rhombohedral Sn₂S₃Te (R3̄m, no. 166), neutral S vacancy (V_S), pure-element reservoirs, 24-atom supercell; PBE+D3(BJ) (remark: doubtful: it includes the strain energy of another functional's geometry); E_form: 1.45 eV
Hf3ZrO8 (Amm2), neutral O vacancy (site 4 of 6), 24-atom cell, from the pure elements; MACE-MPA-0 (machine-learned potential); E_form: 5.96 eV
WMoSSe3 (Cm), neutral Mo interstitial, 24-atom cell, from the pure elements; DFT-LDA (remark: doubtful: it includes the strain energy of another functional's geometry); E_form: 2.71 eV
NaCuAs (P63/mmc), neutral Na vacancy, 24-atom cell, from the pure elements; GGA-PBE; E_form: 2.07 eV
monoclinic P₄S₃Se₃ (Cm, no. 8), neutral S vacancy (V_S) (2-fold site), pure-element reservoirs, 30-atom supercell; PBE+D3(BJ); E_form: 1.80 eV
NbSi5C6 (P3m1), neutral C vacancy (site 2 of 6), 48-atom cell, from the pure elements; SevenNet-0 (machine-learned potential); E_form: 2.67 eV
BaSe3 (P-421m), neutral Se interstitial, 32-atom cell, Se-rich; GGA-PBEsol; E_form: 1.53 eV
cubic ZnCd₃Se₄ (P4̄3m, no. 215), neutral H in an interstitial position (Hᵢ), pure-element reservoirs, 32-atom supercell; PBE+D3(BJ) (remark: doubtful: it includes the strain energy of another functional's geometry); E_form: 1.81 eV
trigonal MoSSe (P3̄m1, no. 164), neutral interstitial Mo (Moᵢ), pure-element reservoirs, 24-atom supercell; DFT-LDA (remark: doubtful: it includes the strain energy of another functional's geometry); E_form: 1.28 eV
indium arsenide (InAs), neutral F in an interstitial position (Fᵢ), 32-atom simulation cell, As-rich chemical potentials; SevenNet-l3i5+D3(BJ) (machine-learned potential); E_form: -2.80 eV
hexagonal molybdenum mononitride (MoN) (P6₃/mmc, no. 194), neutral N vacancy (V_N), 32-atom simulation cell, Mo-rich chemical potentials; PET-MAD-S 1.6 (machine-learned potential); E_form: 0.41 eV
tetragonal CaCo₂P₂ (I4/mmm, no. 139), neutral Ca vacancy (V_Ca), pure-element reservoirs, 25-atom supercell; DFT-LDA (remark: doubtful: it includes the strain energy of another functional's geometry); E_form: 3.56 eV